Calculated properties

AlInGa2Sb4 (P3m1), 1 + 1 superlattice / rSCAN (remark: doubtful: it includes the strain energy of another functional's geometry) / formation energy: -0.23 eV/atom
InGaSSe, isolated sheet / r2SCAN+D3(BJ) / formation energy: -0.65 eV/atom